DyMg2Cr3S8 in R-3m by r²SCAN+rVV10 (remark: 4f moments left out) -> net spin moment 0.0 μB per atom